PET-OMat-S (machine-learned potential) run on TaIr [Pmma, no. 51], germanium substituting for iridium (GeIr) (site 1 of 2), 1 out of 12 finished: energy of substitution = 1.28 eV
vdW-DF-cx run on RhAsTe [P2₁3, no. 198], (001) face, film 6.2 angstroms in thickness finished: E_vac − E_VBM = 4.80 eV
MACE-MPA-0 (machine-learned potential) run on LaY2Cu [P4/mmm] finished: K_0 = 46 GPa
rVV10 run on ScSbSe₂Te [P1, no. 1], lead substituting for antimony (PbSb) (next to 6 Se), 1 out of 6 finished: energy of substitution = -0.17 eV